First-principles data

Task: estimate the GGA-PBEsol result for Al4HfGeSi2O14 (Cm).
Answer: heat of formation -2.87 eV/atom

Q: What does GGA-PBEsol give for Cs2CuScCl6 (P-3m1)?
A: The lattice parameter a is 7.211 Å, the unit-cell parameter c is 5.937 Å, the volumetric mass density is 3.646 g/cm3 and the average nearest-neighbor distance ⟨d_NN⟩ is 2.705 Å.